Calculated properties

smirnite (Bi2O5Te), (100) surface by r²SCAN+rVV10 => CBM depth below vacuum (semi-local functional) 3.00 eV, semilocal ionisation potential IP = E_vac − E_V 5.50 eV
HgPd [P213] by DFT-r2SCAN => energy cost of the most favourable interchange of two atoms of different species 0.51 eV
IrTe31Zr32 [Cm] by DFT-r2SCAN => volume 24.7 Å^3/atom
BiTiNbO6 [P1], neutral O vacancy by r²SCAN+U => M_tot(with vacancy) − M_tot(pristine) 0.00 Bohr magnetons
AsPt5Tl [P4/mmm] by DFT-PBEsol => volumetric mass density 18.08 g/cm^3, energy above the convex hull of competing phases 27 meV per atom, total DOS at the Fermi energy 0.17 per eV per atom
KLaO2 [R-3m], (10-14) surface by DFT-r2SCAN => surface energy σ 0.51 J m⁻²
NiAs-type BaO [P63/mmc], interstitial H by r²SCAN, against HSE06's band edges => donor level below the CBM 0.96 eV, E_A − E_V 2.84 eV, deepest defect level measured from the nearest band edge 0.96 eV, defect formation energy of the +1 hydrogen interstitial at the valence band edge with respect to gaseous H2 -1.32 eV
C2GaV3 [P63/mmc], (20-21) surface by DFT-PBEsol => surface energy σ 2.35 J m⁻²
Cu4MgNd [F-43m], (110) surface by DFT-r2SCAN => WF 3.81 eV
TlSb (thallium antimonide) [P63mc] by r²SCAN+rVV10 => compression modulus 38 GPa
Sr2GeO4 (strontium orthogermanate) [I4/mmm], NSP calculation by DFT-r2SCAN => volumetric mass density 5.70 g/cm^3, atomization energy per atom 5.36 eV per atom
CdS4Sr3 [P-43m] by DFT-r2SCAN => hole polaron level above the VBM 0.99 eV, E_ST (hole) 0.37 eV
NaS5Sc4 [Immm] by DFT-r2SCAN => G 57 GPa, Young's modulus E 142 GPa
Li8Mg7MoO16Rb8 [P1] by DFT-r2SCAN => compression modulus 54 GPa
Au8GaK4 [C2/m] by DFT-r2SCAN => compression modulus 56 GPa
CaFeLaMoO6 [Pc] by r²SCAN+U => highest magnetic moment on any atom 3.94 Bohr magnetons, saturation magnetization 0.29 T, E(lowest non-FM order) − E(FM) -102 meV per magnetic atom